Cr2CoGe [F-43m], (110) surface, 6.0 Å film by DFT (PBEsol) (remark: doubtful) => calculated bandgap energy 0.0 eV
Ge3Si2C(100) [#119], 7.4 Å film, hydrogen-capped by r2SCAN+D3(BJ) => calculated bandgap energy 0.6 eV
AlB2-type ScB2 by vdW-DF3-opt2 => calculated bandgap energy 0.0 eV; vs expt.: band gap = 0 eV (a metal, no gap)
IrSbP [#14] by sX-LDA => calculated bandgap energy 0.8 eV
Fe5Ir [P4/mmm], (101) surface, 10.7 Å film by hybrid DFT (HSE06) => calculated bandgap energy 0.0 eV
SrPd2In [#194] by DFT (PBEsol) => calculated bandgap energy 0.0 eV
Ba2MgAu6Al, film with its surfaces parallel to the (11-20) planes, about 10 Å thick (on the ordered crystal's own axes), with Cu for the outermost Au by hybrid DFT (HSE06) => calculated bandgap energy 0.0 eV
Cs2TeCl4Br2 [I4/mmm], (100) surface, 7.5 Å film by PBEsol+D3(BJ) => calculated bandgap energy 2.7 eV
Co2ZnSi [P4/mmm] by r2SCAN+rVV10 => calculated bandgap energy 0.0 eV
GaAlS3(010) [#62], 3.6 Å film by hybrid DFT (HSE06) => calculated bandgap energy 3.8 eV
Pt5Pd3(110) [#123], 3.9 Å film by hybrid DFT (HSE06) => calculated bandgap energy 0.0 eV
Ta2Ru5As [Pbam] by SCAN+rVV10 => calculated bandgap energy 0.0 eV
Nb2Ni2GeSi [Pmc21], (010) surface, 21.3 Å film by hybrid DFT (HSE06) => calculated bandgap energy 0.0 eV
Ti2Ag(101) [#139], 8.4 Å film by hybrid DFT (HSE06) => calculated bandgap energy 0.0 eV
Ta5Cu4Ge4 [I4/m], (101) surface, 3.4 Å film by HSE12s => calculated bandgap energy 0.0 eV
Ir4Co6NiPtAl4 [#69] by hybrid DFT (HSE06) => calculated bandgap energy 0.0 eV
Al2S2Se [#12], freestanding sheet, 2 layers by HISS => calculated bandgap energy 3.5 eV
NiCo3Al2 [P4/mmm] by DFT (PBEsol) => calculated bandgap energy 0.0 eV
WMoCrC3(11-20) [#156], 5.7 Å film by HSEsol => calculated bandgap energy 0.0 eV
RuNi5 [#59] by hybrid DFT (HSE06) => calculated bandgap energy 0.0 eV
WNi2(10-10) [#191], 10.5 Å film by HISS => calculated bandgap energy 0.0 eV
La4HfTi2O12 [#148] by TASK => calculated bandgap energy 4.4 eV
HfNbSnS6 [#149], freestanding sheet, 1 layer by HSE06+D3(BJ) => calculated bandgap energy 0.0 eV
Ag2SO3(001) [#14], 9.4 Å film by mTASK => calculated bandgap energy 3.7 eV; vs expt.: bulk Ag2SO3 (P21/c): optical gap = 3.31 eV (powder, UV-vis diffuse reflectance)
Sr5Zn2(100) [#15], 9.1 Å film by DFT (r2SCAN) => calculated bandgap energy 0.0 eV
fluorite-type PtSn2 [Fm-3m], (110) surface, 4.6 Å film by vdW-DF3-opt1 => calculated bandgap energy 0.0 eV
PtAg(10-11) [#166], 7.2 Å film by hybrid DFT (HSE06) => calculated bandgap energy 0.0 eV
Ti3Ge2 [P4/mbm], (100) surface, 13.5 Å film by WC => calculated bandgap energy 0.0 eV
YIrPtSi2 [#129] by HSE12 => calculated bandgap energy 0.0 eV
ordered PbSn2S1.5Se1.5(10-10) [#164], 3.6 Å film by hybrid DFT (HSE06) => calculated bandgap energy 1.1 eV
ordered ZrNBr0.5I0.5 [#25] by DD-RSH-CAM => calculated bandgap energy 2.8 eV
ordered Rb0.5K0.5BiO2(100) [#5], 13.1 Å film by hybrid DFT (HSE06) => calculated bandgap energy 3.1 eV